TaZrHfO6 in #65 was studied in AM05 (remark: doubtful: it includes the strain energy of another functional's geometry), where its E − E(I4mm ordering) equals 7.484 meV atom⁻¹.

As2SSe2 in #12 was studied in PET-OMAD-S+D3(BJ) (machine-learned potential), where its formation enthalpy equals -0.16 eV atom⁻¹.

Within PBEsol, AuCu3-type Al3U (remark: not the ground state) is found to have a lattice constant a of 4.218 Å, a density of 7.057 g/cm3, an average nearest-neighbor distance of 2.983 Å, a shortest U nearest-neighbour distance of 2.983 Å and a maximum first-shell U–neighbour separation r_max of 2.983 Å. In experiments on it, a = 4.262 Å (L1_2) and the density is 6.8 g/cm³ (theoretical density).

CuTiB in #63 was studied in r2SCAN-L, where its mean atomic volume equals 10.9 Å³/atom.

Within PBEsol, Mn4FeGa in C2/m (remark: doubtful) is found to have a formation enthalpy of -0.06 eV atom⁻¹.

V4Ta3Hf in #65 was studied in MACE-MPA-0 (machine-learned potential), where its formation enthalpy equals 0.07 eV atom⁻¹.

Within r2SCAN-L, NbAg8 in I4/mmm is found to have a mean atomic volume of 17.8 Å³/atom.

MgAgAs-type SnAuSc was studied in PET-MAD-S 1.6 (machine-learned potential), where its formation enthalpy equals -0.84 eV atom⁻¹.

Within rev-vdW-DF2, P2S3 in #62 is found to have a density of 2.629 g/cm3, an average nearest-neighbor distance of 2.163 Å, a lattice constant a of 10.81 Å, a b-axis lattice constant of 3.368 Å, a unit cell dimension c of 10.98 Å and a mean distance between the P site and its first-shell neighbors of 2.335 Å.

Within HSE06, 8H-SiC in P63mc (-1.6% biaxial strain in the (11-20) plane) is found to have a lattice constant a of 3.040 Å, a unit cell dimension c of 19.77 Å, a density of 3.330 g/cm3, an average nearest-neighbor distance of 1.859 Å, a shortest C nearest-neighbour distance of 1.859 Å and a maximum first-shell C–neighbour separation r_max of 1.873 Å. When unstrained SiC (8H, P63mc) is measured, a = 3.079, c = 20.147 Å (300 K). When unstrained SiC (phase not stated) is measured, the density is 3.22 g/cm³ (whisker).

Co2Ru10Mo3Ta in #139 (at 10 GPa) was studied in r2SCAN, where its mean atomic volume equals 13.3 Å³/atom.

TiMnCrO6 in P312 was studied in PBEsol (remark: not the ground state), where its near-Fermi-level density of states (DOS, window half-width ≈ 0.2 eV) equals 0.432 states/eV per atom, its spin polarization near the Fermi level equals 99.89 % and its largest local magnetic moment (spin contribution) equals 2.633 Bohr magnetons.